Computed values

Compound; Space group; Case; Theory; Remark; Result
elementary step MoCl4* → MoCl3* + Cl* on the Si termination of Mo3Si(110) at 14.8 nm⁻² H precoverage; -; cell cross-section 1.35 nm^2; harmonic transition-state theory on r²SCAN+rVV10//rev-vdW-DF2; "the same calculation in rev-vdW-DF2 missed its lab check on clean surfaces' barriers; an adsorbed state may be short-lived; the saddle has no imaginary mode on a rigid slab; the layer rearranges into a higher form than its reference, and a lower one may exist; may be too fast, as any rise to the separated fragments isn't counted"; "log10 kf(200 °C) in s⁻¹ 6.5; log10 kf(300 °C) in s⁻¹ 7.6; log10 kf(400 °C) in s⁻¹ 8.3"
pristine Cu(111); -; "Co atom (in C11H10Co2O5; bonded to 4 C, and to 3 Cu of the surface) of the adsorbed product of the step CCTBA → CO* + C11H10Co2O5* (CCTBA dissociates at its Co-C bond), adsorbed at an areal density of 1.14/nm²"; PBEsol ΔSCF on r²SCAN+rVV10 geometries; "not checked against measurements; the product may have lower forms; less sure for a transition metal in a compound"; core-level Co 2p3/2 binding-energy shift (relative to Co bonded to 5 C and Co in gaseous CCTBA, after adding the adsorbate-free surface's work function) -2.63 eV
alpha-quartz SiO2; P3221; complex formed by an interstitial K atom and a Mg substitutional on Si, most stable geometry for each charge state; HSE; "the supercell may bias an open shell's anisotropy; depends on the cell's size; not checked against measurements"; "formation energy change ΔE_form of the defect in charge state 0 for a -1.5% hydrostatic change in cell volume 146 meV; formation energy change ΔE_form of the defect in charge state 0 for a +1.5% hydrostatic change in cell volume -134 meV; ΔE_form (-2% biaxial strain, (001) plane, q = 0) 460 meV; change in defect formation energy at -1% strain under uniaxial stress along [100] for charge state 0, most favorable orientation 41 meV; change in defect formation energy at +1% strain under uniaxial stress along [100] for charge state 0, most favorable orientation -155 meV"
reaction Cu(Cp)* → Cu* + (Cp)* on Al/Cu-terminated θ-CuAl2(101); -; -; harmonic transition-state theory on rev-vdW-DF2; "this method missed its lab check on barriers; the saddle has no imaginary mode on a rigid slab; the surface itself rearranges"; "log10 kf(200 °C) in s⁻¹ 10.1; log10 kf(300 °C) in s⁻¹ 10.6; log10 kf(400 °C) in s⁻¹ 10.9; log10 kb (s⁻¹ per site, unit coverages) at 300 °C 11.1"
the reaction SiH3CH3* → SiH2CH3* + H* on Co/Si-terminated CoSi(100) precovered with 1.9 (EtCp) per nm²; -; 1.56 nm² cell; r²SCAN+rVV10//rev-vdW-DF2; "not checked against measurements; it may split as it lands; the slab's lower magnetic state isn't used"; reaction energy E_rxn, non-interacting separate adsorbates -0.38 eV
a free-standing (111) film of 6 cation layers cut from polar orthorhombic (Pca21) ZrO2; -; polar axis c, with 1 × (OH⁻ added on the positive face and H⁺ added on the negative face), doped with 2 Al for Zr and 1 O vacancy per 46 Å² cell, dopants in the outermost cation layer at the polarization's negative face; LDA on r²SCAN+rVV10 geometries; "not checked against measurements; includes a lasting rearrangement of the host"; energy of solution with corundum consumed and monoclinic ZrO2 released 0.755 eV per Al
amorphous Ga-Zn mixed oxide with a molar Ga-to-Zn ratio of 2:1; -; hydroxyl's O at interstitial H (charge +1); r²SCAN ΔSCF; "a learned potential made the glass; some sites include a lasting rearrangement of the glass"; O 1s ΔBE spread (1σ over 32 sites) 0.44 eV
gaseous ZnHPh; -; name: hydrido(phenyl)zinc; G0W0@ωB97X-D3(BJ)//ωB97X-D3(BJ); -; ionization energy of occupied level 1, counted from the highest, degenerate levels grouped 9.1 eV
a free-standing (-201) film of 4 cation layers cut from θ (C2/m) Al2O3; -; indexed on a 11.8 × 2.9 × 5.6 Å cell, bare; one-shot HSE06 on r²SCAN+rVV10 orbitals and geometries; "not checked against measurements; the k-mesh can miss a band edge"; depth of the bulk conduction band minimum below the mean vacuum level of the two faces 2.16 eV
the aqueous cleavage of the Si-C bond of Si(OH)3-CH3 (a cluster model of a low-k organosilicate) by OH⁻; -; 4 further explicit waters, etchant at 1 mol/L, associative path; PBE0-D3(BJ)/SMD//B3LYP-D4; this method missed its lab check; "relative Gibbs energy of the pre-reactive complex (25 °C, separated reactants as zero) -10.0 kJ mol⁻¹; ΔG of TS1 for Si-O bond formation at 25 °C with respect to the separate reactants 55.4 kJ mol⁻¹; relative Gibbs energy of the intermediate adduct (25 °C, separated reactants taken as zero) 39.5 kJ mol⁻¹; ΔG of TS2 vs. separated reactants (Si–C cleavage + H transfer, 25 °C) 127.8 kJ mol⁻¹; Gibbs free energy of the product complex relative to the separated reactants at 25 °C -95.6 kJ mol⁻¹"
reaction Al(CH3)* → Al* + CH3* on Al/Rh-terminated RhAl(110) precovered with 5.9 Al(CH3) per nm²; -; cell cross-section 1.01 nm^2; harmonic transition-state theory on r²SCAN+rVV10//rev-vdW-DF2; "the same calculation in rev-vdW-DF2 missed its lab check on clean surfaces' barriers; the barrier may be too high, as the path starts above the reactants' lowest state; the saddle has no imaginary mode on a rigid slab"; "log10 kf(200 °C) in s⁻¹ -9.4; log10 kf(300 °C) in s⁻¹ -5.5; log10 kf(400 °C) in s⁻¹ -2.8"
otherwise H-terminated 4H-SiC(000-1); -; reaction GeH4(g) → GeH3* + H* (dissociative adsorption) at two neighbouring top atoms (bare C and bare C), periodic surface cell, 0.98 nm²; r²SCAN+rVV10; "this method missed its lab check on barriers; a lower path may exist; a spin crossing wasn't calculated; its electronic state is in doubt; the saddle covers only part of the step"; "activation energy from the adsorbed state 0.12 eV; transition-state energy relative to the separated reactants -0.14 eV; ΔE‡_rev 3.96 eV; overall kinetic barrier (largest cumulative energy climb between any state and a later one) 0.12 eV"
Mo-on-W substitutional defect in suspended monolayer 2H-WS2 subjected to 4% equibiaxial tension; -; -; HSE; not checked against measurements; charge-neutral formation energy with respect to bcc molybdenum and bcc tungsten -0.20 eV
the reaction CHNH2* → CNH2* + H* on Pt(111); -; -; RPBE//rev-vdW-DF2; -; Ea from the adsorbed reactant 0.62 eV
o-HfO2; Pca21; W substitutional on Hf, charge +1, spin 1/2, about C1 symmetry, nucleus: Hf with 7 O at 2.03 to 2.30 Å, 3.93 Å from the atom with the most spin; DD-PBE0 on HSE06 geometries; the electron may be partly the host's own; spin-up minus spin-down electron count in the atom's Voronoi cell 0.005 electrons
Ge dangling bond, two Ge and one Si backbonds, near the SiO2/Si0.25Ge0.75(001) interface with relaxed Si0.25Ge0.75; -; 0.5 Å into the Si0.25Ge0.75 from interface 2, total charge 0, reaction: Ge• + HCl → Ge-Cl + H; r²SCAN; "one path at one site in one model; not checked against measurements"; total-energy change from initial to final state 1.16 eV